Computed values

| crystal | system | functional | remark | shortest bond length Mo-C [Å] | longest bond length Mo-C [Å] | height above the adsorbate-free surface's top heavy atom [Å] |
|---|---|---|---|---|---|---|
| bare (001) surface of C54-TiSi2 | Mo atom (bonded to 6 C) of intact adsorbed Mo(CO)6, coverage 0.64 per nm² | r2SCAN+rVV10 | the thin slab distorts; the surface is metastable, as it has a lower form; at best metastable, as a reacted form is lower | 2.00 | 2.26 | 2.4 |